{"compound": "Ga₂MnCl₄", "space_group": "Pbam, #55", "method": "r2SCAN+U+rVV10", "average volume per atom [Å³ per atom]": 25}
{"compound": "Al₂CoFe", "space_group": "Pmma, #51", "method": "r2SCAN", "average volume per atom [Å³ per atom]": 12}
{"compound": "Al₂Ir₂Mg", "space_group": "P4/mbm, #127", "method": "r2SCAN", "average volume per atom [Å³ per atom]": 15}
{"compound": "FeCuGdBaO₅", "space_group": "P4mm, #99", "method": "r2SCAN+U", "average volume per atom [Å³ per atom]": 13}
{"compound": "Ti2RhPd9", "space_group": "P4/mmm", "method": "r2SCAN", "average volume per atom [Å³ per atom]": 15}
{"compound": "Sc4CoPt3", "space_group": "Pmmm", "method": "r2SCAN", "average volume per atom [Å³ per atom]": 17}
{"compound": "PtNiSr₆", "space_group": "P-31c, #163", "method": "r2SCAN", "average volume per atom [Å³ per atom]": 42}
{"compound": "Th2Au3Ga", "space_group": "Pmm2", "method": "r2SCAN", "average volume per atom [Å³ per atom]": 23}